| compound | space group | theory | mean atomic volume [Å^3/atom] |
|---|---|---|---|
| trigonal InCdNaCl6 | P-31c, trigonal | r2SCAN+rVV10 | 25.0 |
| Li3Ba2MgBi4 | P-4m2 | r2SCAN+rVV10 | 28.5 |
| La2MgTe4 | I-42d | r2SCAN+rVV10 | 31.4 |
| orthorhombic NaKGeF6 | Pnma, orthorhombic | r2SCAN | 14.3 |
| monoclinic Pu2SrBa3O9 | C2/m, monoclinic | r2SCAN | 17.2 |
| tetragonal AlMg4Sr5 | P4/mmm, tetragonal | r2SCAN | 35.6 |
| tetragonal AgScY4 | P4/mmm, tetragonal | r2SCAN | 28.9 |
| monoclinic Au5Sr7 | C2/m, monoclinic | r2SCAN | 35.0 |
| orthorhombic Ga9Co3Y2 | Cmcm, orthorhombic | r2SCAN | 15.4 |
| orthorhombic PdTiSi | Pnma, orthorhombic | r2SCAN | 14.7 |
| monoclinic CsSrN9 | C2/c, monoclinic | r2SCAN | 16.6 |
| hexagonal Fe3YGe2 | P6_3/mmc, hexagonal | r2SCAN | 15.9 |